Simulation summary

Task: estimate the HISS result for a complex of one oxygen vacancy and 2 hydrogen atoms near the interface of orthorhombic-phase Hf₀.₅Zr₀.₅O₂(100) on amorphous SiO₂ (5.7 Å into the amorphous SiO2 from interface 1) (remark: one site in one model; a metastable level in HSE06; the passivant doesn't stay bonded at the defect; includes a wider rearrangement of the stack; the same calculation in HSE06 missed its lab check).
Answer: E(+4/+3) − Ev, orthorhombic Hf₀.₅Zr₀.₅O₂ 2.41 eV

Q: What does HSE06 give for a V_O–N pair near the orthorhombic Hf₀.₅Zr₀.₅O₂(100)/amorphous Al₂O₃ heterointerface (0.7 Å into the amorphous Al2O3 from interface 1) (remark: one site in one model; a metastable level; the defect moves or rebonds away from this site; includes a wider rearrangement of the stack; this method missed its lab check)?
A: The E(+3/+2) − Ev, orthorhombic Hf₀.₅Zr₀.₅O₂ is 1.47 eV and the E(+1/0) − Ev, orthorhombic Hf₀.₅Zr₀.₅O₂ is 2.96 eV.